beta-Ga2O3 (C2/m), Mg on Ga's site next to a vacancy of O, charge +1, on the O site with 4 Ga at 1.87 to 2.08 Å and the Ga site with 6 O at 1.94 to 2.08 Å, atom: Ga with 5 O at 1.86 to 2.05 Å, 2.3 Å from the defect by r²SCAN → ground-state Bader charge of Ga 1.94 e, Ga Bader charge variation ΔQ with respect to the perfect lattice -0.06 e
wurtzite GaN, P-on-N substitution (P_N), charge 0 by r²SCAN → average Bader charge of 4 Ga atoms 2.2 Å from the defect center 1.44 e, Ga Bader charge (one atom, 3.2 Å from the defect center) 1.63 e, average Bader charge of 10 N atoms 3.3 Å from the defect center -1.61 e, Ga Bader charge (one atom, 3.7 Å from the defect center) 1.62 e